Simulation summary

Within HISS, Sn-on-In substitutional defect near the amorphous HfO2/amorphous In3GaZn2O8 heterointerface (at a depth of 0.9 Å in amorphous In3GaZn2O8 from interface 2, 6-fold coordinated by O) (remark: one site in one model; shallow levels aren't counted) is found to have an only stable charge state within the gap of amorphous In3GaZn2O8 of 1 e.

Co substituting for W at the (114)[1-10] symmetric tilt grain boundary in C11b WSi2 (substituting on the most open W site, one solute atom per 0.82 nm²) was studied in r2SCAN (remark: not checked against measurements), where its energy of the segregated solute minus that of the solute on a substitutional site in bulk WSi2 equals -1.25 eV.